First-principles data

formula & functional & result \\
\hline
F-43m SiGe(110) on P42/mnm Bi2MgO6(110) & r2SCAN+rVV10 & interface separation energy 4.64 J m-2; closest atomic contact across the interface 1.60 Å; interface dipole potential step ΔV -1.80 eV \\
Ca$_{3}$WO$_{6}$(10-1) [P2$_{1}$/c]/CdS(110) [F-43m] stack & r2SCAN+rVV10 & interface separation energy 1.11 J m-2; closest atomic contact across the interface 2.15 Å; interface dipole potential step ΔV -0.91 eV \\
Cs$_{2}$TeBr$_{6}$(111) [Fm-3m]/MoTe$_{2}$(0001) [P6$_{3}$/mmc] stack & r2SCAN+rVV10 & interface separation energy 0.25 J m-2; closest atomic contact across the interface 3.77 Å; interface dipole potential step ΔV -0.16 eV \\
P213 RhSi(110) on Pnma SrNbO3(100) & r2SCAN+rVV10 & interface separation energy 2.12 J m-2; closest atomic contact across the interface 1.72 Å; Φ(RhSi) − Φ(SrNbO$_{3}$) 2.81 eV \\